Computed values

crystal	experiment	theory	remark	result
Fm-3m Co2FeSi(110) on R-3m Ba3V2O8(01-12)	-	r²SCAN+rVV10 with HSE06 band edges	this method failed a lab check: a barrier's change between two metals on one substrate	n-SBH 1.00 eV; p-SBH 4.34 eV
monolayer SnS2 supported on Cu (100)	-	r²SCAN+rVV10 with HSE06 band edges	the sheet didn't stay whole; this method failed a lab check: a barrier's change between two contacts, against spectra	n-SBH 0.757 eV; p-SBH 1.707 eV
film of Be on Ga2AsP (110)	-	r²SCAN with HSE06 band edges	this method failed a lab check: a barrier's change between two contacts on one III–V crystal; this method failed a lab check: a barrier's change between two nitrides or other such compounds on Si or Ge	n-SBH 1.01 eV; p-SBH 0.80 eV
monolayer PtTe2 supported on TaSe2	-	r²SCAN+rVV10 with HSE06 band edges	this method failed a lab check: a barrier's change between two contacts, against spectra	n-SBH 1.009 eV; p-SBH -0.358 eV
Pm-3m Pd3Sn(111) on R-3c Al2O3(0001)	-	r²SCAN+rVV10 with HSE06 band edges	this method failed a lab check: a barrier's change between two metals on one substrate	n-SBH 5.09 eV; p-SBH 3.11 eV
PbWO4 (101) (scheelite type) covered by Pt (111)	-	r²SCAN+rVV10 with HSE06 band edges	-	n-SBH 2.65 eV
film of Cu on GaN (10-10)	Cu on GaN: Schottky barrier for electrons = 1.15 eV (film, 5e+17 carriers per cm³, 298 K, n-type, sputtered Cu, ideality factor 1.2, I-V)	r²SCAN with HSE06 band edges	this method failed its lab check	n-SBH 1.29 eV; p-SBH 1.87 eV
TmAu (110) [Pm-3m] on top of InBr (010) [Cmcm]	-	r²SCAN+rVV10 with HSE06 band edges	this method failed a lab check: a barrier's change between two metals on one substrate; 4f levels left out	n-SBH 0.36 eV; p-SBH 0.94 eV
Sc5Si3 (0001) [P63/mcm] on top of CaF2 (111) [Fm-3m]	-	r²SCAN+rVV10 with HSE06 band edges	this method failed a lab check: a barrier's change between two metals on one substrate	n-SBH 2.58 eV; p-SBH 6.91 eV
CoSn2 on SiGe(110)	-	r²SCAN with HSE06 band edges	this method failed its lab check	n-SBH 0.70 eV; p-SBH 0.33 eV
P213 RhSi(110) on P4/nmm TmOI(001)	-	r²SCAN+rVV10 with HSE06 band edges	this method failed a lab check: a barrier's change between two metals on one substrate; 4f levels left out	n-SBH 2.21 eV; p-SBH 1.80 eV
PtSi (101) [Pnma] on top of InGaP2 (112) [P-4m2] [zincblende (110)]	-	r²SCAN+rVV10 with HSE06 band edges	this method failed a lab check: a barrier's change between two metals on one substrate	n-SBH 0.96 eV; p-SBH 0.82 eV
YGe3 (010) [Cmcm] on top of ScPO4 (110) [I41/amd]	-	r²SCAN+rVV10 with HSE06 band edges	this method failed a lab check: a barrier's change between two metals on one substrate	n-SBH 1.14 eV; p-SBH 5.57 eV
GaN covered by a-Ge0.9Ti0.1O2	-	r²SCAN with hybrid band edges	a learned potential made the glass; this method failed a lab check: barrier for electrons	conduction band discontinuity (Ge0.9Ti0.1O2 minus GaN) 1.219 eV
Pmmn CuTe(001) on I4/mmm SnF4(001)	-	r²SCAN+rVV10 with HSE06 band edges	this method failed a lab check: a barrier's change between two metals on one substrate	n-SBH 0.09 eV; p-SBH 5.45 eV
HfSiS (001) [P4/nmm] on top of BeS (100) [F-43m]	-	r²SCAN+rVV10 with HSE06 band edges	this method failed a lab check: a barrier's change between two metals on one substrate	n-SBH 2.55 eV; p-SBH 1.52 eV